Computed values

amorphous multicomponent oxide with In, Ga and Zn cations in a mole ratio of 2:1:2, O atom (bonded to 1 In, 1 Ga and 1 Zn; 2.81 Å from the defect) at an O vacancy holding one H (charge -1; as H on metal; the missing O was bonded to 2 In, 1 Ga and 1 Zn; nearest metals Zn at 1.9 Å, In at 2.0 Å, In at 2.5 Å, Ga at 2.6 Å and Zn at 3.2 Å); LAK on r2SCAN geometries (remark: such values missed their lab check; a learned potential made the glass; metals trap two of the electrons, and in HSE06 such forms are almost never as stable as charge +1); ¹⁷O quadrupole coupling constant (C_Q) 4.49 MHz
the reaction Mo(PF3)4* → Mo(PF3)3* + PF3* on Si-terminated Mo3Si(110); harmonic transition-state theory on optB88-vdW//rev-vdW-DF2 (remark: the same calculation in rev-vdW-DF2 missed its lab check on barriers); log10 of the rate constant of the forward reaction in s⁻¹ at 200 °C 5.9; log10 of the rate constant of the forward reaction in s⁻¹ at 300 °C 7.5; log10 of the rate constant of the forward reaction in s⁻¹ at 400 °C 8.5; common logarithm of the rate constant of the back reaction in s⁻¹ per site, at 300 °C and unit coverages -3.6
loss of one H atom from adsorbed SiH2F2 to the Mo(321) surface, leaving SiHF2* and H*; harmonic transition-state theory on r2SCAN+rVV10//rev-vdW-DF2 (remark: the same calculation in rev-vdW-DF2 missed its lab check on barriers; it probably has a faster way to split); log10 of the rate constant of the forward reaction in s⁻¹ at 200 °C 13.0; log10 of the rate constant of the forward reaction in s⁻¹ at 300 °C 13.0; log10 of the rate constant of the forward reaction in s⁻¹ at 400 °C 13.0; common logarithm of the rate constant of the back reaction in s⁻¹ per site, at 300 °C and unit coverages 4.9; log10 of the reactive sticking probability at 300 °C 0.0
the reaction Ta((CH3)3CNH)(NH3)* → Ta((CH3)3CNH2)(NH2)* on N-terminated ε-TaN(10-11); optB88-vdW//rev-vdW-DF2 (remark: the same calculation in rev-vdW-DF2 missed its lab check); activation barrier relative to the adsorbed reactant 1.08 eV
Ir(111), with a quarter layer of O in fcc hollows (2×2), C atom (bonded to N and 2 C; C-N 1.36 Å, C-C 1.40 to 1.41 Å) of intact adsorbed benzotriazole, coverage 0.98 per nm²; RPBE ΔSCF on r2SCAN+rVV10 geometries (remark: not checked against measurements); core-level C 1s binding-energy shift (relative to C bonded to N and 2 C in gaseous benzotriazole, 1.38, 1.40 and 1.41 Å from its heavy neighbours, after adding the adsorbate-free surface's work function) -0.29 eV
added Na atom in a-Ta3N5, Fermi level in the centre of the gap; DD-PBE0 on r2SCAN geometries (remark: not checked against measurements; a learned potential made the glass); energetically favoured charge state 1 e
Ru (0001), bare, reaction Hf(NEtMe)4 → Hf(NEtMe)3* + NEtMe* (Hf(NEtMe)4 = tetrakis(ethylmethylamido)hafnium) at a full inhibitor layer of 3-hexyne (bound by hexyne → C6H9* + ½ H2; 3.2 per nm²), 10 Pa gas pressure, 1.57 nm² cell; transition-state theory on rev-vdW-DF2//r2SCAN+rVV10 (remark: not checked against measurements; from a constrained structure, not a true saddle; the final products' energy is unknown; the inhibitors move aside, over an unknown barrier; with estimated vibrations); base-10 logarithm of the per-site net rate in s⁻¹ at 150 °C, assuming no competing reactions -54.9; base-10 logarithm of the per-site net rate in s⁻¹ at 250 °C, assuming no competing reactions -45.8; base-10 logarithm of the per-site net rate in s⁻¹ at 350 °C, assuming no competing reactions -39.5
gas-phase dissociative electron attachment e⁻ + Ge(O)Me2 → Ge(O)Me + CH3⁻; CCSD(T)//ωB97X-D3(BJ) (remark: not checked against measurements); reaction threshold energy from thermochemistry at 0 K 2.86 eV
low quartz (silica), carbon–carbon complex (C_O–C_O), charge -1, spin 1/2, about C1 symmetry, nucleus: C with 1 C at 1.48 Å and 2 Si at 1.80 to 1.82 Å, part of the defect, 1.48 Å from the atom with the most spin; HSE06 hybrid DFT; ¹³C hyperfine A-tensor eigenvalue closest to zero -7.18 MHz; A(¹³C) principal value (second largest in magnitude) -8.39 MHz; ¹³C hyperfine principal value A_zz (largest in magnitude) 91.2 MHz; part of the ¹³C hyperfine constant a_iso due to core-electron spin polarization -37.4 MHz
antipolar Pbca phase of ZrO2 with 6.25% Sn substitution on the cation sublattice, unstressed, disorder represented by a single Zr30Sn2O64 quasirandom cell; HSE06 on r2SCAN+rVV10 geometries (remark: not checked against measurements); calculated band-gap energy (counting any defect levels) 5.28 eV
Yb-doped monoclinic HfO2 (P21/c) with Yb on 6.25% of cation sites and charge-compensating vacancies on 1.56% of O sites, unstressed, disorder represented by a single Hf30Yb2O63 quasirandom cell; HSE06 on r2SCAN+rVV10 geometries (remark: not checked against measurements); energy difference from the polar Pca2_1 phase, E − E(Pca2_1) -62.1 meV per formula unit
AlAs (aluminum arsenide), antimony at the arsenic position, charge q = 0, n_def = 1×10²⁰ cm⁻³; HSE06 (partly with r2SCAN force constants) + T-matrix and Boltzmann transport (remark: the same calculation in r2SCAN missed its lab check); mean phonon-defect scattering rate τ⁻¹ at a frequency of 0.5 THz 0.0076 ns⁻¹; mean phonon-defect scattering rate τ⁻¹ at a frequency of 1 THz 0.16 ns⁻¹; mean phonon-defect scattering rate τ⁻¹ at a frequency of 1.5 THz 1.4 ns⁻¹; mean phonon-defect scattering rate τ⁻¹ at a frequency of 2 THz 14 ns⁻¹; mean phonon-defect scattering rate τ⁻¹ at a frequency of 3 THz 47 ns⁻¹; mean phonon-defect scattering rate τ⁻¹ at a frequency of 4 THz 31 ns⁻¹
C11b molybdenum disilicide, silicon on the molybdenum site; GGA-PBEsol (remark: not checked against measurements); Ω_rel 3.8 Å3; strain derivative of the formation energy under tensile biaxial strain in the (001) plane -173 meV/%; strain coefficient of the formation energy for uniaxial stress along [100], tension positive -64 meV/%
Si (silicon), substitutional tantalum atom, off-centre Ta configuration, q = +1, n_def = 1 × 10^20 cm^-3, phonon–electron scattering omitted; HSE06 (partly with r2SCAN force constants) + T-matrix and Boltzmann transport (remark: the same calculation in r2SCAN missed its lab check on dopants that give free carriers; from a small supercell, whose images affect the defect strongly); suppression of the phonon thermal conductivity at 300 K 72 %; increase in inverse thermal conductivity at 300 K 15 m K/kW
Ge (Fd-3m) substitutionally doped with 1.4×10²¹ cm⁻³ Te (3.12 at.%), periodic dopants in charge state q = 0, undoped lattice parameters from r2SCAN, w/o SOC, CB edge taken as E_c(L); HSE06 on r2SCAN geometries (remark: not checked against measurements; the sampled k-points may miss some valleys); Fermi energy E_F above the conduction-band minimum (CBM) 0.558 eV
c-boron nitride, fluorine at the nitrogen position, +1 charge state with 1 unpaired e⁻; HSE06 hybrid DFT (remark: from a small supercell, whose images affect the defect strongly; rough, as its distortion may be an artifact of one k-point); nearest-neighbor F–B distance 1.65 angstrom; d(F–B) for the 2nd closest B atom 1.68 angstrom; interatomic distance r(F–B) to the 3rd closest B atom 1.94 angstrom; F–B distance (4th nearest B atom) 1.96 angstrom
amorphous multicomponent oxide with In, Ga and Zn cations in a mole ratio of 1:1:2, metal atom (of those within 4 Å) whose 1s level changes most at an O vacancy (charge +2); HSE06 ΔSCF on r2SCAN geometries (remark: not checked against measurements; a learned potential made the glass; without the cell's charged background, about 0.2 eV higher per unit of positive charge; some sites include a lasting rearrangement of the glass); Zn 2p ⟨ΔE_b⟩ over 9 Zn sites (zero at the mean Zn binding energy of the film without defects) 0.80 eV; minimum Zn 2p core-level binding-energy shift over 9 Zn sites (relative to the Zn mean in the defect-free film) 0.59 eV; E_b(Zn 2p, highest of 9 Zn sites) − E_b(Zn 2p, defect-free film mean) 1.03 eV
gas-phase ion-pair formation e⁻ + Ti(OMe)3 → Ti(OMe)2⁺ + OCH3⁻ + e⁻; CCSD(T)//ωB97X-D3(BJ) (remark: not checked against measurements); reaction threshold energy from thermochemistry at 0 K 9.66 eV
hydroxylated monoclinic ZrO2 (-111) facet with 4.5 μ-OH groups per nm², O atom (in C4H10O3P; bonded to P, and to Zr of the surface) of reacted BuPO3H2 (split into C4H10O3P (on Zr) and H (on O)), surface coverage 0.75 nm⁻²; PBEsol ΔSCF on r2SCAN+rVV10 geometries (remark: its lab check passed, but had no case like this; other products may be lower); O 1s core-electron binding energy (CEBE) from the adsorbate-free substrate's vacuum level on a scale anchored to one measured line 536.04 eV; O 1s BE shift from the substrate signal 1.21 eV
rutile TiO2 with 2 Y for Ti and 1 O vacancy in 12 formula units, lowest arrangement found, stress-free, space group P1; r2SCAN+rVV10 (remark: not checked against measurements; the rutile cell can't hold a distortion that may lower it); oxygen character of the valence-band-edge states 0.98; Ti contribution to the conduction band minimum 0.89; O contribution to the conduction band minimum 0.09
solid V(thd)2O, molecular crystal, space group P21, 2 formula units per primitive cell, an ordered model of a disordered crystal; rev-vdW-DF2; ρ 1.209 g/cc; lattice constant along the unique axis 10.762 angstrom
platinum-electrode MIM stack, Pt(111)/a-ZrO2/Pt(111), at interface 2; r2SCAN meta-GGA (remark: one small model of the interface; the same calculation in HSE06 failed its lab check on electron barriers); barrier for holes between the metal Fermi level and the oxide valence band edge 1.40 eV
a-InGaZnO4 (low density, 4.75 g/cc), Zn atom (bonded to 4 O; 3.22 Å from the defect) at interstitial H (charge -1; as a hydroxyl; nearest metals Zn at 2.4 Å, In at 2.6 Å, In at 2.6 Å, In at 2.9 Å and Zn at 3.2 Å); r2SCAN meta-GGA (remark: such values missed their lab check; a learned potential made the glass; it may ionize in a larger cell; metals trap two of the electrons, and in HSE06 such forms are almost never as stable as charge +1; the sign means little, as η is near 1); ⁶⁷Zn quadrupolar coupling constant C_Q 20.2 MHz; electric field gradient asymmetry parameter 1
wurtzite beryllium oxide in P6_3mc, #186, indium at the beryllium position, 1E20 defects/cc, defect charge +1, free-carrier scattering off; HSE06 (partly with r2SCAN force constants) + T-matrix and Boltzmann transport (remark: the same calculation in r2SCAN missed its lab check on dopants that give free carriers; the defect's scattering is probably a little low; from a small supercell, whose images affect the defect strongly); average phonon-defect scattering rate at 3 THz due to force-constant changes only 1.4 ns⁻¹; average phonon-defect scattering rate at 4 THz due to force-constant changes only 5.5 ns⁻¹; average phonon-defect scattering rate at 6 THz due to force-constant changes only 65 ns⁻¹; average phonon-defect scattering rate at 8 THz due to force-constant changes only 220 ns⁻¹; average phonon-defect scattering rate at 12 THz due to force-constant changes only 95 ns⁻¹; average phonon-defect scattering rate at 16 THz due to force-constant changes only 78 ns⁻¹